DFT results

At the DFT-PBE level, RbCaInP2 in P-4m2, #115 ((001) plane strained biaxially by +2.4%) shows a strain energy of 7.114 meV atom⁻¹ and a mean biaxial stress (tension positive) of 1.290 GPa.
At the DFT-PBEsol level, NaMgAs in P4/nmm, #129 ((001) plane strained biaxially by -0.75%) shows a strain energy of 0.604 meV atom⁻¹ and a mean biaxial stress (tension positive) of -0.565 GPa.
According to SevenNet-l3i5 (machine-learned potential), W3Ge2Si4 in Fmm2, #42 (uniaxial [010] strain of -1.2%) has a strain energy of 2.015 meV atom⁻¹ and a uniaxial stress (tension positive) of -3.786 GPa.
At the PET-OMAD-S (machine-learned potential) level, Zr4Co7Ge6 in Im-3m, #229 (uniaxial [110] strain of +1%) shows a strain energy of 1.159 meV atom⁻¹ and a uniaxial stress (tension positive) of 2.653 GPa.
At the SevenNet-0 (machine-learned potential) level, TaTi2C2Si in P-6m2, #187 (uniaxial strain ∥ [11-20]: +1.6%, transverse dimensions constant) shows a strain energy of 3.029 meV atom⁻¹ and a uniaxial stress (tension positive) of 4.807 GPa.
According to rigid-ion Morse (force field), ordered Ge0.25Si0.75O2 in C2/m, #12 ((100) plane strained biaxially by +1%) has a strain energy of 3.136 meV atom⁻¹ and a mean biaxial stress (tension positive) of 5.782 GPa.
According to EAM (force field), CoAg2Cu in Pmm2, #25 ((001) plane strained biaxially by +1.5%) has a strain energy of 3.051 meV atom⁻¹ and a mean biaxial stress (tension positive) of 2.212 GPa.
According to PET-OMAD-S (machine-learned potential), Li2HOCl in Pnma (+2.4% biaxial strain in the (001) plane, other dimensions held) has a strain energy of 2.835 meV atom⁻¹ and a mean biaxial stress (tension positive) of 1.252 GPa.
According to rSCAN, Li5TaO5 in C2/m, #12 (uniaxial strain ∥ [100]: +1.6%, transverse dimensions constant) has a strain energy of 1.153 meV atom⁻¹ and a uniaxial stress (tension positive) of 2.768 GPa.
According to SCAN, CuPt-ordered GaP0.5As0.5 in R3m, #160 ((0001) plane strained biaxially by -1%) has a strain energy of 2.532 meV atom⁻¹ and a mean biaxial stress (tension positive) of -1.966 GPa.
At the hybrid DFT (HSE06) level, NaMnH3 in Pm-3m, #221 ((111) plane strained biaxially by -1.5%) (remark: not the ground state; doubtful: it includes the strain energy of another functional's geometry) shows a strain energy of 8.161 meV atom⁻¹.
According to PBE+U, Li2ZnOSe in P4/mmm, #123 (uniaxial [100] strain of +1.2%) has a strain energy of 0.569 meV atom⁻¹ and a uniaxial stress (tension positive) of 1.164 GPa.
According to r2SCAN+D3(BJ), ordered GaTe0.5Se0.5 in R3m, #160 ((0001) plane strained biaxially by -0.75%) has a strain energy of 1.064 meV atom⁻¹ and a mean biaxial stress (tension positive) of -0.813 GPa.
At the GFN1-xTB (tight binding) level, In2PAs in Pmn21 (+0.75% shear strain between [010] and [001]) shows a strain energy of 0.078 meV atom⁻¹ and a shear stress σ_s of 0.119 GPa.
At the DFT-PBEsol level, ordered Mg0.25Zn0.75O in Pmm2, #25 (uniaxial [100] strain of +1.6%) shows a strain energy of 0.945 meV atom⁻¹ and a uniaxial stress (tension positive) of 1.414 GPa.
At the PET-MAD-S 1.6 (machine-learned potential) level, In2GaAl5N8 in P3m1, #156 ((0001) plane strained biaxially by -1.6%) shows a strain energy of 7.477 meV atom⁻¹ and a mean biaxial stress (tension positive) of -6.499 GPa.
At the GFN1-xTB (tight binding) level, SiGe3C4 in P-43m (+3% biaxial strain in the (111) plane, other dimensions held) shows a strain energy of 27.87 meV atom⁻¹ and a mean biaxial stress (tension positive) of 11.51 GPa.
At the PET-OMAD-S (machine-learned potential) level, ScInAl2N4 in I-4, #82 (uniaxial [001] strain of +1.2%) shows a strain energy of 0.591 meV atom⁻¹ and a uniaxial stress (tension positive) of 1.267 GPa.
At the DFT-PBE level, Na6AsPSe8 in P-4, #81 ((001) plane strained biaxially by +1.5%) shows a strain energy of 0.996 meV atom⁻¹ and a mean biaxial stress (tension positive) of 0.496 GPa.
According to SevenNet-l3i5 (machine-learned potential), CaCu5-type LaCo5 ((0001) plane strained biaxially by +2%) has a strain energy of 5.566 meV atom⁻¹ and a mean biaxial stress (tension positive) of 2.991 GPa.
At the rVV10 level, GeScSb3S7 in P3m1 (-2% uniaxial strain along [0001]) shows a strain energy of 1.443 meV atom⁻¹ and a uniaxial stress (tension positive) of -0.970 GPa.
According to PBE+D3(BJ), TiSn3S3Se5 in P3m1, #156 ((0001) plane strained biaxially by +0.5%) has a strain energy of 0.465 meV atom⁻¹ and a mean biaxial stress (tension positive) of 0.662 GPa.
At the MACE-MPA-0 (machine-learned potential) level, Ti2SO in Imm2, #44 (uniaxial [100] strain of +1%) shows a strain energy of 0.899 meV atom⁻¹ and a uniaxial stress (tension positive) of 2.118 GPa.
According to DFT (LDA), Pb2TiHfO6 in Pmm2, #25 ((001) plane strained biaxially by -3%) has a strain energy of 16.88 meV atom⁻¹ and a mean biaxial stress (tension positive) of -6.025 GPa.
According to PET-OMAD-S (machine-learned potential), elemental gallium-II in I-43d, #220 ((111) plane strained biaxially by -0.5%) has a strain energy of -1.096 meV atom⁻¹ and a mean biaxial stress (tension positive) of 0.260 GPa.
At the RPBE level, Cd3HgSTe3 in Pm, #6 ((100) plane strained biaxially by +0.5%) shows a strain energy of 0.403 meV atom⁻¹ and a mean biaxial stress (tension positive) of 0.351 GPa.
According to MACE-MPA-0 (machine-learned potential), rhombohedral lanthanum aluminium oxide in R-3c, #167 (uniaxial strain ∥ [11-20]: +2.25%, transverse dimensions constant) has a strain energy of 5.846 meV atom⁻¹ and a uniaxial stress (tension positive) of 7.421 GPa.
According to DFT-PBEsol, SrLaGaO4 (strontium lanthanum gallate) in I4mm, #107 (uniaxial [110] strain of +2%) has a strain energy of 2.750 meV atom⁻¹ and a uniaxial stress (tension positive) of 3.468 GPa.
According to DFT-PBE, GaAlO3 in Cm, #8 ((001) in-plane biaxial strain of +1.6%, no out-of-plane cell relaxation) has a strain energy of 5.989 meV atom⁻¹ and a mean biaxial stress (tension positive) of 6.076 GPa.
At the CHGNet 0.3.0 (machine-learned potential) level, MnZn3 in P6_3/mmc, #194 (uniaxial strain ∥ [1-100]: +2%, transverse dimensions constant) shows a strain energy of 0.958 meV atom⁻¹ and a uniaxial stress (tension positive) of 1.125 GPa.
According to PET-MAD-S 1.6 (machine-learned potential), ordered Hf0.5Zr0.5N in P-6m2, #187 (uniaxial strain ∥ [0001]: -3%, transverse dimensions constant) has a strain energy of 17.40 meV atom⁻¹ and a uniaxial stress (tension positive) of -16.26 GPa.
At the PET-OMat-S (machine-learned potential) level, LaIn6 in P4/nbm, #125 (uniaxial [100] strain of -1.5%) shows a strain energy of 1.182 meV atom⁻¹ and a uniaxial stress (tension positive) of -0.889 GPa.